formula & symmetry & theory & volume [Å³/atom] \\
\hline
Ag$_2$Cu$_2$Mn$_2$La$_{13}$ & Immm & r²SCAN & 31.7 \\
Th2N2S & P-3m1 & HSE06 & 19.2 \\